| Compound | Space group | Case | Theory | Electron work function [eV] |
|---|---|---|---|---|
| Ti3Ir2Zn3 | P-62m | (10-10) surface, 6.0 Å film | rev-vdW-DF2 | 4.29 |
| YMn2PN | Cmcm | (100)-oriented surface, 3.6-Å-thick slab | PBEsol | 3.84 |